Computed values

amorphous In-Ga oxide (In:Ga = 1:2), O atom (bonded to 3 Ga at 1.84 to 1.88 Å), defect-free, quenched sample 1 by r2SCAN (remark: such values missed their lab check; a learned potential made the glass) -> C_Q(¹⁷O) 6.04 MHz, electric-field-gradient (EFG) asymmetry η 0.22
the gas-phase dissociative ionization e⁻ + HfF2(OH)2 → HfF(OH)2⁺ + F + 2 e⁻ by CCSD(T)//ωB97X-D3(BJ) (remark: not checked against measurements) -> 0 K thermochemical threshold energy 13.87 eV
Cl on O's site in amorphous In-Zn oxide (In:Zn = 1:3), at an O site originally bonded to Zn at 1.97 Å, Zn at 1.99 Å, Zn at 2.06 Å, In at 2.22 Å, Fermi level at the conduction band minimum, against ½Cl2 and ½O2 by r2SCAN (remark: a learned potential made the glass; not checked against measurements; one site in one model; in a larger cell the conduction band may take its electrons) -> charged-state formation energy (q = -1) 4.18 eV
amorphous InGaZnO<sub>4</sub> with a low mass density of 4.75 g cm⁻³, Ga atom (bonded to 4 O; 3.24 Å from the defect) at interstitial H (charge -1; as H on metal; nearest metals In at 1.7 Å, In at 3.0 Å, Ga at 3.2 Å, In at 3.3 Å and Zn at 3.6 Å) by LAK on r²SCAN geometries (remark: such values missed their lab check; a learned potential made the glass; usually not the lowest form at this charge) -> NQCC C_Q for Ga-71 -14.9 MHz
wz-Ga<sub>0.75</sub>Sc<sub>0.25</sub>N with a cation-site La concentration of 12.5%, stress-free, one quasi-random Ga30Sc12La6N48 cell by r²SCAN+rVV10 (remark: not checked against measurements) -> longitudinal sound velocity v<sub>33</sub>^D 6.51 km/s
Ti in P63/mmc, W on Ti's site by r2SCAN (remark: not checked against measurements) -> W defect formation energy (reference: elemental bulk W) 0.82 eV
the aqueous cleavage of the Si-N bond of Si(OH)3-NH2 (a cluster model of silicon nitride) by HF, 3 further explicit waters, etchant at 1 mol/L, associative path by ωB97M-V/SMD//B3LYP-D4 (remark: this method missed its lab check; ωB97M-V's Si-N barriers are far below those from measured etch rates) -> contribution of the gas-phase electronic energy to Δ‡G at T = 25 °C 99.5 kJ mol⁻¹, continuum solvation component of the Gibbs free energy barrier at 25 °C -70.2 kJ mol⁻¹, zero-point energy contribution to the Gibbs free energy of activation at 25 °C -11.0 kJ mol⁻¹, ΔH<sub>therm</sub> contribution to ΔG‡(25 °C) 2.3 kJ mol⁻¹, activation entropy term −TΔS‡ at 25 °C -4.2 kJ mol⁻¹
SiHF<sub>2</sub>_ads → SiHF_ads + F_ads on silicon-terminated TaSi<sub>2</sub>(10-12) by rev-vdW-DF2 (remark: the surface itself rearranges) -> F-Si bond length in the transition state (breaking bond) 2.10 Å, imaginary frequency of the transition state (magnitude, rigid slab) 132 cm-1, q<sub>ads</sub>(TS), net Bader charge -1.02 e, change in forward activation energy on including zero-point energy -0.03 eV